formula, space group, theory, remark, heat of formation [eV per atom]
As₄Ga₅Sb, I4̄, r2SCAN, -, -0.40
Ge₄SiSn₅, R3m, rSCAN, -, 0.13
InSe₃Sn, P3̄1m, r2SCAN+rVV10, doubtful: it includes the strain energy of another functional's geometry, -0.48
TaMnIrAl, F-43m, optPBE-vdW, -, -0.63
Ru3TiAl2, P-3m1, r2SCAN, -, -0.82
TiW₃, Pm3̄n, r2SCAN, -, 0.10
HfMo₂Ta, P4/mmm, OFR2, -, -0.08
CoFe₂MnSi₄Sr₂, C222, SevenNet-0 (machine-learned potential), -, -0.43
C₄GeSn, P3m1, LDA, -, 1.05
SrAl2S4, I422, LDA, -, -1.57
N₃OS₂Sc₆, C2/m, MACE-MPA-0 (machine-learned potential), -, -2.09
BaCo₂O₆, P3̄1m, HSE06, -, -1.10